Simulation summary

crystal; case; theory; remark; lattice thermal conductivity at room temperature for a defect concentration of 1 × 10¹⁷ cm⁻³ [W/(m·K)]; lattice component of the thermal conductivity at room temperature with 1 × 10¹⁸ defects per cm³ [W/(m·K)]; lattice thermal conductivity (LTC) with 1 × 10^19 defects/cm^3 at room temperature [W/(m·K)]; lattice contribution to the thermal conductivity at room temperature with 1 × 10²⁰ defects per cm³ [W/(m·K)]
3C-silicon carbide; Pt(i) center, defect charge +2, carrier-phonon scattering not included; PBEsol (partly with r²SCAN force constants) + T-matrix and Boltzmann transport; "the same calculation in r2SCAN missed its lab check on dopants that give free carriers; the defect's scattering is probably a little low; may not be converged in the phonon mesh; from a small supercell, whose images affect the defect strongly"; 478; 447; 319; 119